Calculated properties

According to ωB97M-V/SMD//B3LYP-D4 with 12 explicit outer waters, the water-solvated dianion H₂P₂O₇²⁻ (singlet, protonated at phosphoryl O ×2; ligand, in any protonation state: pyrophosphate) has a mean total intrinsic atomic orbital (IAO) charge of the outer-shell waters of -0.43 e.

According to r2SCAN meta-GGA, As substituting for Si at the Σ7 (321)[-111] symmetric tilt grain boundary in diamond-cubic Si (substituting for Si 0.9 Å from the boundary plane, charge +1, one solute atom per 1.66 nm²) (remark: not checked against measurements; no finite-size charge correction) has a ΔE_seg (bulk Si substitutional reference, negative = exothermic segregation) of -0.15 eV.

At the RPBE level, N at the Σ3 (112)[1-10] symmetric tilt grain boundary in fcc Rh (one solute atom per 0.71 nm²) (remark: only its sign in r2SCAN was checked against measurements) shows a Rice-Wang ΔW_sep per solute, no solute migration to a better surface site after cleavage (< 0 embrittling) of -1.14 eV.

According to TASK, Mg on Ga's site with added H near the interface of amorphous Al2O3 on amorphous InGaZnO4 (2.3 Å into the amorphous InGaZnO4 from interface 1) (remark: one site in one model; one charge is only metastable; includes a wider rearrangement of the stack; the same calculation in HSE06 missed its lab check) has a defect level (+2/0) above E_V of a-InGaZnO₄ of -0.06 eV and a defect level (+1/0) above E_V of a-InGaZnO₄ of -0.74 eV.

According to HSE06 hybrid DFT, the N vacancy neighboring an interstitial H atom in sinoite (Si₂N₂O) (charge +1, spin 1/2, about C1 symmetry, nucleus: Si with 1 H at 1.55 Å, 1 O at 1.59 Å and 2 N at 1.69 to 1.71 Å, 3.52 Å from the atom with the most spin, mean of 2 alike) (remark: this charge is never the stable one; the isotropic part lacks core polarization) has a ²⁹Si isotropic hyperfine coupling constant of -191 MHz and a b(²⁹Si) (A∥ = a + 2b) of -18.4 MHz.

At the GGA-PBEsol level, Lu-doped layered hexagonal AlN (50% of cation sites, layers held flat) (fully relaxed Al₂₄Lu₂₄N₄₈ supercell, one special quasi-random structure) (remark: not checked against measurements) shows an E − E_wz of 81.7 meV per formula unit.

At the r²SCAN ΔSCF on r²SCAN+rVV10 geometries level, a Mo atom (in ClMoO2; bonded to 2 O and Cl, and to N of the surface) of the adsorbed product of the step MoO2Cl2 → MoO2Cl* + Cl* on clean (10-10) surface of AlN (adsorbed at an areal density of 1.08/nm²) (remark: its lab check passed, but had no case like this; its calibration, in a metal, may not carry over; the product may have lower forms; less sure, as electrons probably drifted into a level that the hole pulls down; functionals disagree widely; less sure for a transition metal in a compound) shows a Mo 3d5/2 binding energy (referenced to the vacuum level of the adsorbate-free surface, calibrated to one measured line) of 236.58 eV.

According to r²SCAN+rVV10, aluminum (111) surface, bare before adsorption, with 1.2 × 10¹⁴ Br atoms/cm² adsorbed (in-plane supercell area: 0.83 nm2) has a n_bb,broken per simulation cell of 0.0.

At the r2SCAN meta-GGA level, a Ga atom (bonded to 4 O; 3.12 Å from the defect) at interstitial H (charge -1; as a hydroxyl; nearest metals Zn at 2.3 Å, Ga at 2.3 Å, Ga at 2.5 Å, Ga at 2.6 Å and Zn at 2.9 Å) in amorphous InGaZnO4 (remark: not checked against measurements; a learned potential made the glass; it may ionize in a larger cell; metals trap two of the electrons, and in HSE06 such forms are almost never as stable as charge +1; without the cell's charged background, about 0.2 eV higher per unit of positive charge; with the core hole its sign may differ) shows an initial-state ΔBE(Ga 1s) vs. the Ga mean in the defect-free film of -0.07 eV and a ΔE_B(Ga 1s, initial state) with respect to the same site in the defect-free cell of -0.02 eV.

According to PBEsol on r²SCAN geometries, the model's 26 Al atoms bonded to four O in the amorphous Al2O3 in a stack of a-Al₂O₃ between tungsten (110) contacts (remark: atoms' shifts narrowly missed their lab check; one small model of the interface; the stack has a lower, rebuilt form; the shift's zero is unsure by a few tenths of an eV; the frozen core made Al's shifts 12% off in test molecules) has a site-averaged initial-state Al 2p XPS shift relative to the mean line 3 to 5.5 Å away from the metal in amorphous Al₂O₃ of -0.07 eV, a lower end of the range of initial-state Al 2p XPS shifts relative to the mean line 3 to 5.5 Å away from the metal in amorphous Al₂O₃ of -0.77 eV and a highest initial-state Al 2p chemical shift referenced to the mean peak position in amorphous Al₂O₃ between 3 and 5.5 Å from the metal of 0.91 eV.

At the r2SCAN meta-GGA level, wurtzite GaN with Be on 12.5% of the cation sites and compensating vacancies on 4.17% of the N sites (stress-free, one quasi-random Ga42Be6N46 cell, lowest unconstrained path found for polarization reversal in 48 formula units) (remark: not checked against measurements) shows a polarization reversal barrier of 93.8 meV per formula unit.

At the DD-r²SCAN level, an arsenic–gallium divacancy in GaAs (ground-state configuration in each charge state) shows a minimum principal component of the elastic dipole tensor, charge state +1, Fermi level at the valence band maximum (positive for expansion) of -1.0 eV, an intermediate principal double-force moment of the defect (elastic dipole, positive = expansive), charge +1, Fermi level at the top of the valence band of 1.3 eV and a P_max(q = +1, E_F = E_VBM), largest eigenvalue of the elastic dipole tensor (positive = expansion) of 4.8 eV.

At the r²SCAN+rVV10 level, wurtzite GaN with 18.8% Be on the cation sublattice compensated by V_N on 6.25% of N sites (fully relaxed Ga₃₉Be₉N₄₅ supercell, one special quasi-random structure) shows an average Bader charge of Ga of 1.65 e, an average Bader charge of Be of 1.72 e and an average Bader charge of N of -1.77 e.

At the r2SCAN meta-GGA level, near-interfacial V_O defect with one F atom added, a-SiO₂ on a-InGaZnO₄, model #2 (depth in a-InGaZnO₄ = 2.3 Å, relative to interface 1) (remark: one site in one model; not checked against measurements) shows a binding energy with respect to atomic F (positive = exothermic binding), q = +1 → +1 of 6.07 eV.

According to ωB97M-V//ωB97X-D3(BJ), the dissociation of gas-phase SBr⁺ into S⁺ and Br (remark: not checked against measurements) has a 0 K dissociation energy of 3.50 eV.

At the transition-state theory on HSE06-D3(BJ)//r²SCAN+rVV10 level, the reaction N-H* + MoCl5 → N-MoCl4* + HCl at a full inhibitor layer of 1,2-ethanedithiol (bound by ethanedithiol + NH2* → C2H5S2* + NH3; 3.4 per nm²), less one molecule per cell, on a-Si₃N₄ slab terminated by NH₂ (4.3 nm⁻²) and NH (4.3 nm⁻²) (10 Pa gas pressure, 1.16 nm² cell) (remark: not checked against measurements; an unconfirmed saddle; its edge-sharing tetrahedra may be unusually reactive; one patch of a glass that a learned potential made; the reference layer relaxed to a lower form; the slab has a lower form; with estimated vibrations) shows a log10 of the first-order rate constant for reaction of the adsorbed species, in s⁻¹, at 400 °C of 1.6.